Calculated properties

compound  space group  method  remark  highest Γ-point phonon frequency [cm⁻¹]
Cd3Zn3S5Se  No. 156  Stillinger-Weber (force field)  without LO-TO splitting  447
anti-CdCl2-type Cs2O  -  r²SCAN+D3(BJ)  without LO-TO splitting  282